Calculated properties

formula  space group  case  expt.  method  remark  result
KBe₄As₃  P4/mmm  neutral K monovacancy (VK), 32-atom cell, from the pure elements  -  PBEsol  -  energy of formation 1.9 eV
V₂WSi₂  P4/mbm  (100) surface plane, 19.3 Å film  -  HSE06  -  mean density of states in a window of roughly ±0.2 eV centred on EF 0.428 states/eV per atom
Cu2ZnSnSeSTe2  Cm  -  -  r2SCAN  -  mixing energy relative to Cu₂ZnSnSe₂Te₂ and Cu₂ZnSnS₂Te₂ in the Fmm2 structure -1.625 meV atom⁻¹
SrBaCaNSb  Pmmm  -  -  LDA  -  volume per atom 27 Å³ per atom
ceria (cerium(IV) oxide)  -  (111) surface plane, 12.5 Å film  CeO2 (Fm-3m): mean surface energy = 1.16 J/m² (surface enthalpy, anhydrous surface, averaged over facets, calorimetry on nanoparticles)  r²SCAN+SOC  -  surface formation energy 0.9 J/m²
SrScCuTe₃  P2₁/m  neutral Te on the Cu site (TeCu), 24-atom cell, from the pure elements  -  HSE06  doubtful: it includes the strain energy of another functional's geometry  energy of formation 1.7 eV
Y₃PSe₂  P-3m1  -  -  PBEsol  -  mean density of states in a window of roughly ±0.2 eV centred on EF 0.385 states/eV per atom; VRH shear modulus G 50.48 GPa; Hill Young's modulus EH 127.0 GPa; elastic stiffness coefficient c11 153.6 GPa; elastic stiffness coefficient c12 44.68 GPa; elastic stiffness coefficient c13 66.04 GPa
ordered PbSe₀.₃₇₅Te₀.₆₂₅  P2/m  -  -  HSE12  -  calculated band gap 1.0 eV
Pd₂PtGe₂  Cmc2₁  (010) surface plane, 20.4 Å film  -  HSE06  -  mean density of states in a window of roughly ±0.2 eV centred on EF 0.215 states/eV per atom
Sc4TiSb5  -  (001) film, about 14 Å thick ({100} on the underlying cubic axes), with Y for the outermost Sc  -  r2SCAN  -  work function 4.0 eV
Ni₃Se₄O₁₀Cl₂  C2/m  Ga-on-Se substitution (GaSe), 1 in 8  -  HSE06  not the ground state  substitution energy E_sub -0.1 eV
HfZr₂TaN₄  P3m1  neutral N monovacancy (VN) (next to 3 Hf and 3 Zr), 32-atom cell, from the pure elements  -  HSE06  doubtful: it includes the strain energy of another functional's geometry  energy of formation 3.4 eV
Fe5CoPd4  Pmmm  -  -  r2SCAN  -  volume per atom 13 Å³ per atom
ordered HfS₁.₂Se₀.₄Te₀.₄  Cm  vanadium-on-Hf substitution (next to 4 S, 1 Se and 1 Te), 1 in 10  -  vdW-DF2  doubtful: the moment doesn't fit the electron count, so bands are partly filled on this k-mesh  calculated ε(lowest unoccupied) − ε(highest occupied) 0.000 eV
zinc telluride  P6₄22  Se-on-Te substitution (SeTe), 1 in 12  undoped ZnTe (zinc blende, F-43m): band gap = 2.25 eV  PBEsol+D3(BJ)  -  calculated widest band gap in the vicinity of the Fermi level 0.386 eV; calculated ε(lowest unoccupied) − ε(highest occupied) 0.386 eV
PbCd₂STe₂  P3m1  (11-20) surface plane, 11.7 Å film  -  LDA  -  electron affinity χ 3.9 eV
Ba₂SnTe₃  C2/c  (001) surface plane, 9.0 Å film  -  PBEsol  -  calculated Eg (direct) 1.756 eV
Mn₄GaC₂As  P-6m2  -  -  PET-OMat-S (machine-learned potential)  -  ΔHf -0.1 eV/atom
Ag2Zn3Ga2  C2/m  (001) surface, 6.5 Å film  -  HSE06  -  calculated band gap 0.0 eV
Pt2In3  P-3m1  Zr substituting for In (6-fold site), 1 in 18  -  MACE-MPA-0 (machine-learned potential)  -  substitution energy E_sub -0.7 eV
ordered GaAs₀.₅Sb₀.₅  P2₁  (100) surface plane, 11.4 Å film  -  r²SCAN+SOC  -  work function 4.6 eV
Rb2TaF2Br4  C2/m  (110) surface, 5.9 Å film  -  PBEsol  -  surface formation energy 0.1 J/m²
ordered Cd₀.₆Hg₀.₄S₀.₈Se₀.₂  I-4m2  (100) surface plane, 4.2 Å film  -  LDA  doubtful: it includes the strain energy of another functional's geometry  surface formation energy 0.4 J/m²
Ca2MgPd3Sb4  P-4m2  neutral Ca interstitial, 30-atom cell, from the pure elements  -  GAM  doubtful: it includes the strain energy of another functional's geometry  energy of formation 1.2 eV
MnAuZn2  I-4m2  (100) surface, 6.0 Å film  -  HSE06  -  calculated band gap 0.0 eV
GaAl₂PSb₂  Cm  neutral Sb self-interstitial (Sbᵢ), 30-atom cell  -  r²SCAN+rVV10  doubtful  calculated widest band gap in the vicinity of the Fermi level 0.369 eV; calculated ε(lowest unoccupied) − ε(highest occupied) 0.000 eV
platinum ditelluride  P6₃mc  two-dimensional crystal, 2 layers  -  LDA  -  mean density of states in a window of roughly ±0.2 eV centred on EF 0.343 states/eV per atom
CoTeS  P3m1  -  -  r2SCAN  -  mean density of states in a window of roughly ±0.2 eV centred on EF 0.466 states/eV per atom; Fermi velocity averaged over the Fermi surface 5.237 10⁵ m/s
BaGaSbF  P4/nmm  (101) surface plane, 8.3 Å film  -  r²SCAN+SOC  -  surface formation energy 0.3 J/m²
Co₅Ni₄  I4/mmm  neutral Co monovacancy (VCo) (next to 8 Co and 4 Ni), 27-atom cell  -  PBEsol  -  average outward relaxation of the first-neighbor shell around the defect -0.004 Å; maximum host-atom displacement 0.025 Å
ordered FeCoPd₂As₀.₅P₁.₅  Fmm2  -  -  r2SCAN  -  ΔHf -0.4 eV/atom
Ti₄Co₃  R-3  neutral Ti monovacancy (VTi) (next to 6 Co and 2 Ti), 28-atom cell  -  vdW-DF2  -  mean density of states in a window of roughly ±0.4 eV centred on EF 1.196 states/eV per atom; M_tot per cell 0.003 μB; maximum local spin moment 0.001 μB